Calculated properties

NbRhAl2, (110) film, about 8 Å thick (on the ordered crystal's own axes), with Co for the outermost Al / DFT (PBEsol) / magnetic moment per atom 0.09 Bohr magnetons per atom
BaSr2Fe2SnO9 (P-3m1) / rSCAN / magnetic moment per atom 0.53 Bohr magnetons per atom
AlMn2O6(10-10) surface (P-31m), 16.3-Å-thick slab / r2SCAN+rVV10 / magnetic moment per atom 0.56 Bohr magnetons per atom
Ni7Co2Fe3(001) surface (C2), 18.1-Å-thick slab / DFT (PBEsol) / magnetic moment per atom 1.31 Bohr magnetons per atom
NbRhSb (F-43m), (110) surface, 6.5 Å film / r2SCAN meta-GGA (remark: doubtful) / magnetic moment per atom 0.11 Bohr magnetons per atom
Ni5Cr(10-10) surface (P-62m), 3.7-Å-thick slab / HISS / magnetic moment per atom 1.46 Bohr magnetons per atom
Al2Ti6C (Fm-3m) / rev-vdW-DF2 / magnetic moment per atom 0.22 Bohr magnetons per atom
AlGaFe(100) surface (I4mm), 12.1-Å-thick slab / MGGAC / magnetic moment per atom 0.60 Bohr magnetons per atom
BiAgPd3Ni3 (Amm2) / SOGGA / magnetic moment per atom 0.11 Bohr magnetons per atom
rhombohedral samarium oxyfluoride(0001) surface, 6.4-Å-thick slab / r2SCAN meta-GGA / magnetic moment per atom 1.67 Bohr magnetons per atom
In3Co4Mn (C2/m) / r2SCAN meta-GGA / magnetic moment per atom 0.92 Bohr magnetons per atom
ZrMnPt2, (100) film, about 8 Å thick, with Fe for the outermost Mn / r2SCAN meta-GGA / magnetic moment per atom 0.93 Bohr magnetons per atom
ZnCo2Ge(110) surface (P4/mmm), 4.0-Å-thick slab / r2SCAN meta-GGA / magnetic moment per atom 0.77 Bohr magnetons per atom
Ir3Co4 (R-3m), (11-20) surface, 6.6 Å film / r2SCAN+rVV10 / magnetic moment per atom 1.31 Bohr magnetons per atom
CoW (R-3m) / MS0 / magnetic moment per atom 0.80 Bohr magnetons per atom
TiHfBr5I (Cm) / HSE06+D3(BJ) / magnetic moment per atom 0.25 Bohr magnetons per atom